Simulation summary

- tetragonal Mn2AlB2 (manganese aluminum boride) [P4/mbm], Fe at the Mn position, 1 in 12: PET-OMat-S (machine-learned potential) energy of substitution 0.37 eV